When trichloro(propyl)silane adsorbed on amorphous Al₂O₃ with 7.2 OH/nm² (supercell area 1.11 nm², p_gas = 10 Pa) is calculated with transition-state theory on r2SCAN+rVV10 (remark: not checked against measurements; includes a surface proton's move; one patch of a glass that a learned potential made; the slab has a lower form), the log10 of the equilibrium fractional coverage by the intact molecule, ignoring reactions (250 °C) is -6.7.